When InAgTeS in I212121, No. 24 is calculated with r2SCAN+rVV10, the calculated minimum direct band gap is 0.72 eV.